Calculated properties

Within Boltzmann transport with scattering in proportion to the density of states (r2SCAN's bands fitted to HSE06's, with spin-orbit coupling), 2H-SnS2 (P-3m1) (temperature: 600, bands: hse06, doping: 19) is found to have a Seebeck coefficient at 600 K and an electron concentration of 10¹⁹ cm⁻³ (scattering rate proportional to the DOS) of -383 μV K⁻¹ and a S (p = 10¹⁹ cm⁻³, T = 600 K, 1/τ ∝ DOS) of 443 μV K⁻¹.

Within Boltzmann transport with scattering in proportion to the density of states (r2SCAN's bands fitted to HSE06's, with spin-orbit coupling), AlS (aluminum monosulfide) (P63/mmc, hexagonal) (temperature: 600, bands: hse06, doping: 19) is found to have a Seebeck coefficient at 600 K and an electron concentration of 10¹⁹ cm⁻³ (scattering rate proportional to the DOS) of -347 μV K⁻¹ and a S (p = 10¹⁹ cm⁻³, T = 600 K, 1/τ ∝ DOS) of 424 μV K⁻¹.

Within Boltzmann transport with scattering in proportion to the density of states (r2SCAN's bands fitted to HSE06's, with spin-orbit coupling), KSnSb (P63mc, hexagonal) (temperature: 600, bands: hse06, doping: 19) is found to have a Seebeck coefficient at 600 K and an electron concentration of 10¹⁹ cm⁻³ (scattering rate proportional to the DOS) of -216 μV K⁻¹ and a S (p = 10¹⁹ cm⁻³, T = 600 K, 1/τ ∝ DOS) of 206 μV K⁻¹.

spinel magnesium indium sulfide (temperature: 600, doping: 19) was studied in scattering in proportion to the density of states in r2SCAN with spin-orbit coupling, where its Seebeck coefficient at 600 K and an electron concentration of 10¹⁹ cm⁻³ (scattering rate proportional to the DOS) equals -313 μV K⁻¹ and its S (p = 10¹⁹ cm⁻³, T = 600 K, 1/τ ∝ DOS) equals 581 μV K⁻¹.

Within Boltzmann transport with scattering in proportion to the density of states (r2SCAN's bands fitted to HSE06's, with spin-orbit coupling), CdI2-type silicon disulfide (temperature: 600, bands: hse06, doping: 19) is found to have a Seebeck coefficient at 600 K and an electron concentration of 10¹⁹ cm⁻³ (scattering rate proportional to the DOS) of -431 μV K⁻¹ and a S (p = 10¹⁹ cm⁻³, T = 600 K, 1/τ ∝ DOS) of 511 μV K⁻¹.

YAgTe2 (P-421m, tetragonal) (temperature: 600, bands: hse06, doping: 19) was studied in Boltzmann transport with scattering in proportion to the density of states (r2SCAN's bands fitted to HSE06's, with spin-orbit coupling), where its Seebeck coefficient at 600 K and an electron concentration of 10¹⁹ cm⁻³ (scattering rate proportional to the DOS) equals -310 μV K⁻¹ and its S (p = 10¹⁹ cm⁻³, T = 600 K, 1/τ ∝ DOS) equals 224 μV K⁻¹.

Within Boltzmann transport with scattering in proportion to the density of states (r2SCAN's bands fitted to HSE06's, with spin-orbit coupling), Na2PdO2 (Immm) (temperature: 600, bands: hse06, doping: 19) is found to have a Seebeck coefficient at 600 K and an electron concentration of 10¹⁹ cm⁻³ (scattering rate proportional to the DOS) of -417 μV K⁻¹ and a S (p = 10¹⁹ cm⁻³, T = 600 K, 1/τ ∝ DOS) of 518 μV K⁻¹.

Ge4SeS3 (P-1, triclinic) (temperature: 600, bands: hse06, doping: 19) was studied in Boltzmann transport with scattering in proportion to the density of states (r2SCAN's bands fitted to HSE06's, with spin-orbit coupling), where its Seebeck coefficient at 600 K and an electron concentration of 10¹⁹ cm⁻³ (scattering rate proportional to the DOS) equals -413 μV K⁻¹ and its S (p = 10¹⁹ cm⁻³, T = 600 K, 1/τ ∝ DOS) equals 355 μV K⁻¹.